r²SCAN+U gives CrFeF6 (space group R-3) a N_V (300 K) of 1.9e+21 cm^-3, an E(VB) − E(VB−1) in the spin channel of the valence-band maximum of 0.00 eV and an absolute energy difference between the majority- and minority-spin VBMs of 1.53 eV.
r²SCAN gives Na2Cu7O14Se4Cl4 (space group P-1) a N_V (300 K) of 2.5e+20 cm^-3, an E(VB) − E(VB−1) in the spin channel of the valence-band maximum of 0.01 eV and an absolute energy difference between the majority- and minority-spin VBMs of 0.39 eV.
r²SCAN predicts that Na3AlCr2S6 (space group C2/m) has a N_V (300 K) of 1.9e+20 cm^-3, an E(VB) − E(VB−1) in the spin channel of the valence-band maximum of 0.00 eV and an absolute energy difference between the majority- and minority-spin VBMs of 0.08 eV.
r²SCAN+U predicts that NiTl3K3F8 (space group R-3m) has a N_V (300 K) of 3.4e+20 cm^-3, an E(VB) − E(VB−1) in the spin channel of the valence-band maximum of 0.00 eV and an absolute energy difference between the majority- and minority-spin VBMs of 0.14 eV.